Computed values

- Cr1 Mg1 Mn1 Se3 in Cm, double counting: following, kelvin: 600: PBEsol+DMFT at 600 K magnetic-ion contribution to the states at the poorer edge of that gap 0.0 %
- Ga1 Li1 Mg6 O8 in P4/mmm: HSE D_calc 3.96 g/cm^3, signed distance to the hull of all other phases (positive above) 50 meV atom⁻¹
- Ga1 Mg1 Mn1 Ni1 in F-43m: r²SCAN D_calc 6.16 g/cm^3, E_coh per atom 3.30 eV per atom, DOS(EF) 0.231 per eV per atom
- vanadium(II) sulfide (VS) in P6_3/mmc: GGA-PBE incompressibility 167 GPa
- Li7Fe7Mo2O16 in C2/m: r2SCAN+U mean atomic volume 9.5 Å^3/atom
- Gd1 In1 Mg1 in P6_3/mmc: r²SCAN formation energy from the elements -0.47 eV per atom
- Be1 N2 Ti1 in P3m1: r²SCAN formation energy from the elements -1.43 eV per atom
- Cr2 O8 V1 W1 in Immm: PBE+U formation energy from the elements -2.32 eV per atom